Calculated properties

crystal & symmetry & functional & Debye temperature Θ$_D$ from the average sound velocity [K] \\
\hline
trigonal BeCdHgS$_3$ & P3m1, trigonal & r2SCAN & 218.2 \\